Simulation summary

r2SCAN gives monoclinic (P21/c) HfO2 with Si on 6.25% of the cation sites (stress-free, one quasi-random Hf30Si2O64 cell) (remark: not checked against measurements) a mean optical permittivity of 4.46.
r2SCAN gives monoclinic ZrO2, space group P21/c, with La on 6.25% and W on 3.12% of cation sites (fully relaxed, single Zr29La2WO64 SQS) (remark: not checked against measurements) a mean optical permittivity of 4.88.
LDA gives tetragonal P42/nmc ZrO2 with La substituting 6.25% of the cation sites and F substituting 3.12% of the anion sites (fully relaxed, single Zr30La2O62F2 SQS) (remark: not checked against measurements) a mean optical permittivity of 5.47.
PBEsol predicts that Gd-doped tetragonal (P42/nmc) HfO2 with Gd on 6.25% of cation sites and compensating vacancies on 1.56% of O sites (lattice-matched to the polar phase's (111) plane under +2% biaxial strain, own minimum-energy orientation, cation disorder from a single Hf30Gd2O63 SQS) (remark: not checked against measurements; the tetragonal cell is distorted, and is tetragonal only on average) has a mean optical permittivity of 5.05.
HSE06 gives Be-doped tetragonal (P42/nmc) HfO2 with Be on 9.38% of cation sites and compensating vacancies on 4.69% of O sites (fully relaxed, single Hf29Be3O61 SQS) (remark: not checked against measurements; the tetragonal cell is distorted, and is tetragonal only on average) a mean optical permittivity of 4.18.
r²SCAN+rVV10 gives t-phase (P42/nmc) HfO2 containing 6.25 at.% Sr on a cation basis and compensating V_O on 3.12% of the O sites, with Sr successively filling adjacent cation planes parallel to (001) of the polar phase (Hf30Sr2O62 supercell, cell shape and volume relaxed to zero stress) (remark: not checked against measurements; the tetragonal cell is distorted, and is tetragonal only on average) a mean optical permittivity of 4.64.
r²SCAN+rVV10 predicts that tetragonal (P42/nmc) ZrO2 co-doped with 6.25 at.% La and 6.25 at.% Nb (cation basis) (lattice-matched to the polar phase's (001) plane under 0% biaxial strain, own minimum-energy orientation, cation disorder from a single Zr28La2Nb2O64 SQS) (remark: not checked against measurements) has a mean optical permittivity of 5.10.
HSE06 predicts that tetragonal (P42/nmc) ZrO2 with Gd on 12.5% of the cation sites and Nb on 12.5% of the cation sites (stress-free, one quasi-random Zr24Gd4Nb4O64 cell) (remark: not checked against measurements) has a mean optical permittivity of 4.72.
PBEsol predicts that Sc-doped tetragonal (P42/nmc) ZrO2 with Sc on 6.25% of cation sites and compensating vacancies on 1.56% of O sites (lattice-matched to the polar phase's (111) plane under -3% biaxial strain, own minimum-energy orientation, cation disorder from a single Zr30Sc2O63 SQS) (remark: not checked against measurements; the tetragonal cell is distorted, and is tetragonal only on average) has a mean optical permittivity of 5.33.
LDA predicts that monoclinic ZrO2, space group P21/c, with Al on 6.25% and V on 6.25% of cation sites (fully relaxed, single Zr28Al2V2O64 SQS) (remark: not checked against measurements) has a mean optical permittivity of 5.48.
r²SCAN+rVV10 predicts that tetragonal Hf0.25Zr0.75O2 (P42/nmc) (fully relaxed, single Zr24Hf8O64 SQS) (remark: not checked against measurements) has a mean optical permittivity of 5.02.
LDA gives Pca2₁ Hf0.5Zr0.5O2 with 9.38% Pb on cation sites, compensated by vacancies on 4.69% of O sites (fully relaxed, single Zr15Hf14Pb3O61 SQS) (remark: not checked against measurements) a mean optical permittivity of 5.54.
LDA predicts that tetragonal (P42/nmc) Hf0.5Zr0.5O2 co-doped with 6.25 at.% Ga and 6.25 at.% Ta (cation basis) (fully relaxed, single Hf14Zr14Ga2Ta2O64 SQS) (remark: not checked against measurements; the cell is held, and may deform if free) has a mean optical permittivity of 5.37.
HSE06 predicts that Y-doped tetragonal (P42/nmc) Hf0.5Zr0.5O2 with Y on 18.8% of cation sites and compensating vacancies on 4.69% of O sites (fully relaxed, single Hf13Zr13Y6O61 SQS) (remark: not checked against measurements; the tetragonal cell is distorted, and is tetragonal only on average; nearer to cubic than to tetragonal) has a mean optical permittivity of 4.39.
LDA gives Pca2₁ Hf0.5Zr0.5O2 with 6.25% Sb on cation sites, compensated by vacancies on 1.56% of O sites (fully relaxed, single Hf15Zr15Sb2O63 SQS) (remark: not checked against measurements) a mean optical permittivity of 5.49.
r2SCAN predicts that Ga-doped tetragonal (P42/nmc) HfO2 with Ga on 18.8% of cation sites and compensating vacancies on 4.69% of O sites (fully relaxed, single Hf26Ga6O61 SQS) (remark: not checked against measurements; the tetragonal cell is distorted, and is tetragonal only on average) has a mean optical permittivity of 4.49.
LDA predicts that tetragonal (P42/nmc) ZrO2 co-doped with 9.38 at.% Y and 9.38 at.% V (cation basis) (fully relaxed, single Zr26Y3V3O64 SQS) (remark: not checked against measurements) has a mean optical permittivity of 5.67.
PBEsol predicts that tetragonal (P42/nmc) Hf0.5Zr0.5O2 co-doped with 6.25 at.% Y and 6.25 at.% Ta (cation basis) (fully relaxed, single Hf14Zr14Y2Ta2O64 SQS) (remark: not checked against measurements) has a mean optical permittivity of 5.36.
PBEsol gives P42/nmc tetragonal Hf0.5Zr0.5O2 containing 3.12% titanium on the metal sites (fully relaxed, single Zr16Hf15TiO64 SQS) (remark: not checked against measurements) a mean optical permittivity of 5.43.
r2SCAN gives Ca-doped tetragonal (P42/nmc) HfO2 with Ca on 3.12% of cation sites and compensating vacancies on 1.56% of O sites (lattice-matched to the polar phase's (111) plane under +2% biaxial strain, own minimum-energy orientation, cation disorder from a single Hf31CaO63 SQS) (remark: not checked against measurements; the tetragonal cell is distorted, and is tetragonal only on average) a mean optical permittivity of 4.62.
r²SCAN+rVV10 gives Pca2₁ Hf0.5Zr0.5O2 with 6.25% Y on cation sites, compensated by vacancies on 1.56% of O sites (fully relaxed, single Hf15Zr15Y2O63 SQS) (remark: not checked against measurements) a mean optical permittivity of 4.82.
HSE06 predicts that Pca2₁ ZrO2 with 12.5% Sc on cation sites, compensated by vacancies on 3.12% of O sites (fully relaxed, single Zr28Sc4O62 SQS) (remark: not checked against measurements; the polar phase is strongly distorted) has a mean optical permittivity of 4.57.
HSE06 gives P21/c-phase HfO2 with 6.25% of cation sites Y, 3.12% of cation sites Ti and 1.56% of O sites vacant to compensate charge (fully relaxed, single Hf29Y2TiO63 SQS) (remark: not checked against measurements) a mean optical permittivity of 4.23.
r²SCAN+rVV10 predicts that polar o-Hf0.5Zr0.5O2 co-doped with cation-site La (6.25%) and anion-site F (3.12%) (fully relaxed, single Hf15Zr15La2O62F2 SQS) (remark: not checked against measurements) has a mean optical permittivity of 4.80.